Calculated properties

Formula  Symmetry  Case  Functional  Result
FeRh4Ir4  I4/mmm  -  r2SCAN  J$_s$ 0.19 T; spin polarisation P(E$_F$) 10 %
Li4Pu3S8  R-3m  -  r2SCAN  volume 23 Å^3/atom
Ni$_{14}$PtZn  Amm2  -  r2SCAN  net magnetic moment μ 0.6 μ_B/atom
MgCdGe2O6  C2/c  -  r2SCAN  effective hole mass along a direction 19° from the a axis 1.2 m0; m$_h$* along b 5.4 m0; hole effective mass m$_h$* at 19° from the (001) normal 7.8 m0
Ba$_2$NpTaO$_6$  C2/m  recoil-free γ-ray resonance absorption by neptunium-237  r2SCAN  Np Mössbauer isomer shift with respect to NpAl$_2$ 22 mm/s
Cs$_4$Ca$_3$H$_{10}$  I4/mmm  -  r2SCAN  effective mass of electrons 0.73 m0
Zn2CrTa2O8  C2/c  -  r2SCAN+U shifted to the HSE06 gap  calculated absorption onset energy minus bandgap 0.04 eV; direct optical absorption onset E$_{onset}$ at 10 μm⁻¹ 2.80 eV; direct absorption coefficient at 589 nm 0.00 per μm; theoretical maximum power conversion efficiency of a 0.5 μm thick solar cell from direct absorption 14.8 %
LaAuGa  Pnma  -  r2SCAN  optical dielectric constant (real part, 633 nm) 0.31; ε″(633 nm) 18